First-principles data

## pristine Ni(111), ordered monolayer of the carboxylic acid C13H23F3O2 (R-COOH → RCOO* + ½ H2, R = 12,12,12-trifluorododecyl), 3.85 molecules/nm², 1 per cell
rev-vdW-DF2 results
remark: not checked against measurements; uncertain by about 0.2 μB
FM slab spin moment difference, coated minus uncoated: 0.1 μB per molecule

## pristine Co(0001), ordered monolayer of the carboxylic acid C13H10O2 (R-COOH → RCOO* + ½ H2, R = biphenyl-4-yl), 4.76 molecules/nm², 2 per cell
optB88-vdW on rev-vdW-DF2 geometries results
remark: not checked against measurements; uncertain by about 0.2 μB
FM slab spin moment difference, coated minus uncoated: -0.2 μB per molecule